First-principles data

orthorhombic Nb$_8$RuAl$_3$C$_4$ in Imm2, #44, neutral $\mathrm{Ru_{i}}$ center, 32-atom simulation cell by HSE06 hybrid DFT => DOS within ~0.4 eV of E$_F$ 0.369 states/eV per atom
orthorhombic V$_3$CrAl$_5$ in Imm2, #44 by vdW-DF2 (remark: doubtful: the cell isn't fully relaxed) => DOS within ~0.4 eV of E$_F$ 0.894 states/eV per atom, spin polarization ratio near the Fermi energy 9.57 %, max. atomic spin moment m$_s$ 1.148 Bohr magnetons, ΔE$_{mix}$ vs. I4/mmm V$_4$Al$_5$ and I4/mmm Cr$_4$Al$_5$ 6.800 meV per atom
tetragonal Cu$_6$GaO$_8$ in I4/mmm, #139, $\mathrm{Ni_{Cu}}$ center, 1 out of 12 by r2SCAN meta-GGA => DOS within ~0.4 eV of E$_F$ 0.429 states/eV per atom
tetragonal Ti$_3$Pd$_5$ in P4/mmm, #123, $\mathrm{Cr_{Ti}}$ center (next to 10 Pd and 4 Ti), 1 out of 12 by TM => DOS within ~0.4 eV of E$_F$ 0.770 states/eV per atom, spin polarization ratio near the Fermi energy -1.76 %, max. atomic spin moment m$_s$ 2.951 Bohr magnetons
tetragonal MgTi in P4/nmm, #129, $\mathrm{Zn_{Mg}}$ center, 1 out of 18 by HSE06 hybrid DFT => DOS within ~0.4 eV of E$_F$ 0.439 states/eV per atom
rock-salt TiC in Fm-3m, Ge substituting for Ti, 1 in 16 by r2SCAN-L => DOS within ~0.4 eV of E$_F$ 0.167 states/eV per atom
trigonal Ag$_3$Cu$_2$Al$_3$ in P3m1, #156, neutral $\mathrm{V_{Al}}$ center (next to 6 Ag and 6 Al), 32-atom simulation cell by v2-sregTM => DOS within ~0.4 eV of E$_F$ 0.304 states/eV per atom
tetragonal TaRu$_2$ in I4$_1$/amd, #141 by DFT (PBEsol) => DOS within ~0.4 eV of E$_F$ 0.922 states/eV per atom, VRH shear modulus G 113.7 GPa, Hill-averaged Young's modulus 301.5 GPa, elastic constant C$_{11}$ 392.3 GPa, elastic constant C$_{12}$ 251.7 GPa, elastic constant C$_{13}$ 225.4 GPa
tetragonal MgMnPd$_{14}$ in P4/mmm, #123, neutral $\mathrm{V_{Pd}}$ center (site 1 of 5), 32-atom simulation cell by DFT (PBEsol) => DOS within ~0.4 eV of E$_F$ 1.181 states/eV per atom, spin polarization ratio near the Fermi energy 1.42 %, max. atomic spin moment m$_s$ 3.976 Bohr magnetons
monoclinic Ta$_3$W$_3$S$_6$SbTe$_5$ in Cm, #8, pair in the middle configuration by r2SCAN+D3(BJ) => DOS within ~0.4 eV of E$_F$ 0.316 states/eV per atom
rock-salt InP in Fm-3m, Sb substituting for P, 1 in 16 by BLYP => DOS within ~0.4 eV of E$_F$ 0.531 states/eV per atom
Mg3Y3PdCuAl in P3, neutral Al-on-Mg antisite, 27-atom cell by r2SCAN+SOC => DOS within ~0.4 eV of E$_F$ 0.655 states/eV per atom
NbMo$_2$SSe$_5$, neutral $\mathrm{Nb_{Mo}}$ center (next to 6 Se) in a sheet, 27-atom simulation cell by r2SCAN meta-GGA => DOS within ~0.4 eV of E$_F$ 0.346 states/eV per atom
orthorhombic Ba$_3$Ge$_2$Si$_2$ in Immm, #71, $\mathrm{Al_{Si}}$ center, 1 out of 10 by r2SCAN meta-GGA => DOS within ~0.4 eV of E$_F$ 0.491 states/eV per atom
tetragonal ordered Fe$_3$Ga$_{0.2}$Al$_{0.8}$ in P4/mmm, #123 by HISS (remark: doubtful: it relaxed to a cell whose proportions differ from the given one's by over 8%) => DOS within ~0.4 eV of E$_F$ 0.337 states/eV per atom, spin polarization ratio near the Fermi energy -39.23 %, max. atomic spin moment m$_s$ 3.121 Bohr magnetons
monoclinic HfZr$_2$NbZn$_8$ in Cm, #8, neutral $\mathrm{Hf_{Zn}}$ center (site 3 of 4), 36-atom simulation cell by HSE06 hybrid DFT => DOS within ~0.4 eV of E$_F$ 0.668 states/eV per atom
tetragonal LaCr$_2$Si$_2$C in P4/mmm, #123, $\mathrm{Mn_{Cr}}$ center, 1 out of 8 by HSE06 hybrid DFT => DOS within ~0.4 eV of E$_F$ 0.298 states/eV per atom, spin polarization ratio near the Fermi energy 25.10 %, total magnetic moment per cell 18.55 Bohr magnetons, max. atomic spin moment m$_s$ 3.421 Bohr magnetons
La8AsP3Te4 in R-3m, neutral La vacancy (next to 3 P and 3 Te), 32-atom cell by DFT (PBEsol) => DOS within ~0.4 eV of E$_F$ 0.357 states/eV per atom
triclinic TiNbMoAl$_2$ in P$\bar{1}$, #2 by MS2 => DOS within ~0.4 eV of E$_F$ 0.715 states/eV per atom
RhPd4Zn5 in P4/mmm, Cd substituting for Zn (site 1 of 3), 1 in 20 by r2SCAN+SOC => DOS within ~0.4 eV of E$_F$ 0.270 states/eV per atom
trigonal Nb$_8$CN$_3$ in P$\bar{3}$m1, #164, $\mathrm{O_{N}}$ center (site 2 of 2), 1 out of 12 by DFT (PBEsol) => DOS within ~0.4 eV of E$_F$ 0.429 states/eV per atom
monoclinic Y$_6$Te$_3$Se$_2$ in C2/m, #12, neutral $\mathrm{V_{Y}}$ center (next to 3 Se and 3 Te), 33-atom simulation cell by r2SCAN+rVV10 => DOS within ~0.4 eV of E$_F$ 0.589 states/eV per atom
monoclinic Y$_2$PdGa in P2$_1$/m, #11, $\mathrm{Zn_{Pd}}$ center, 1 out of 8 by DFT (PBEsol) => DOS within ~0.4 eV of E$_F$ 0.722 states/eV per atom
orthorhombic HfZr$_5$Al$_6$ in Imm2, #44, near configuration by HSE06 hybrid DFT => DOS within ~0.4 eV of E$_F$ 0.517 states/eV per atom